Computed values

[r2SCAN+rVV10] monoclinic MgWO4 (010)/orthorhombic Ba2ZnAs2 (010), fit 2: work of separation W_sep = 0.988 J/m², minimum interfacial distance = 2.69 Å, interfacial dipole = 0.660 eV
[r2SCAN+rVV10] Pnma SrNbO3(100) on Im-3m W(100), fit 3: work of separation W_sep = 3.58 J/m², minimum interfacial distance = 2.00 Å, interfacial contact potential = -2.11 eV
[r2SCAN+rVV10] body-centered tetragonal In (110)/rhombohedral Ni3C (11-23), fit 4: work of separation W_sep = 2.65 J/m², minimum interfacial distance = 2.42 Å, interfacial contact potential = -0.990 eV
[r2SCAN+rVV10] cubic LaTe (100)/rhombohedral CaCN2 (11-20) (remark: this method failed a lab check: work of separation): work of separation W_sep = 0.543 J/m²
[r2SCAN+rVV10] Sn(100) on HfO2(101) (tetragonal zirconia structure) (remark: this method failed a lab check: a work of adhesion's change between two substrates): work of separation W_sep = 0.530 J/m², metal–substrate work of adhesion Wa (not exceeding 2σ_metal) = 0.529 J/m², wetting angle θ = 96.3 deg
[r2SCAN+rVV10] orthorhombic FeAl3Si2 (001)/fcc Cu (110), fit 2: work of separation W_sep = 3.60 J/m², minimum interfacial distance = 2.20 Å, interfacial contact potential = 0.0249 eV
[r2SCAN+rVV10] cubic KCl (100)/chalcopyrite CuInTe2 (001): work of separation W_sep = 0.163 J/m², minimum interfacial distance = 3.35 Å, interfacial dipole = -0.463 eV
[r2SCAN+rVV10] Rh (001)/TiO2-terminated SrTiO3 (001) interface (remark: this method failed a lab check: a work of adhesion's change between two substrates): work of separation W_sep = 1.79 J/m², metal–substrate work of adhesion Wa (not exceeding 2σ_metal) = 1.79 J/m², wetting angle θ = 115 deg